DFT results

1. a free-standing (111) film of 6 cation layers cut from polar orthorhombic (Pca21) Hf0.5Zr0.5O2, polar axis c, Hf and Zr in alternate planes, with 1 × (OH⁻ added on the positive face and H⁺ added on the negative face), doped with 1 Si for Hf per 45 Å² cell, dopants in the outermost cation layer at the polarization's positive face: PBEsol on r2SCAN+rVV10 geometries (remark: not checked against measurements) Si incorporation energy with uptake of α-cristobalite SiO2 and release of monoclinic HfO₂ 0.677 eV per Si
2. alpha-Al₂O₃, C-F pair (C_{Al}–F_{O}), +3 charge state, S = 1/2, symmetry close to C1: DD-PBE0 on HSE06 geometries summed spin population Σρ(Al) -0.02 electrons, summed spin population Σρ(C) 0.00 electrons, summed spin population Σρ(F) 0.00 electrons, summed spin population Σρ(O) 1.02 electrons
3. sublimation 1/2 Al2(C12H26N2O2)2(Me)2(s) → AlC13H29N2O2(g) (C12H26N2O2 has SMILES CN(C)CCN(CC(C)(C)[O-])CC(C)(C)[O-]), molecular crystal in the P21/c structure, primitive cell of 2 formula units: r2SCAN+rVV10//rev-vdW-DF2 (remark: the same calculation in rev-vdW-DF2 missed its lab check on differences between like compounds) ΔE_sub (static, no vibrations) 166.8 kJ mol⁻¹, enthalpy of sublimation at 298 K, estimated as the static sublimation energy minus 2RT 161.8 kJ mol⁻¹
4. aqueous conversion of [Ti(C6H13NO3)(OH)2] (distorted octahedral, singlet, ligand bound by 2 alcohol O, 1 alcohol OH and 1 amine N, protonated at coordinated alcohol O) to [Ti(C6H12NO3)(OH)(H2O)] (octahedral, singlet, ligand bound by 3 alcohol O and 1 amine N), balanced by liquid water; ligand, in any protonation state: triethanolamine: LC-ωPBE-D3(BJ)/SMD//B3LYP-D4 with no outer waters (remark: not checked against measurements) Gibbs energy change under standard-state conditions at 25 °C 3.3 kJ mol⁻¹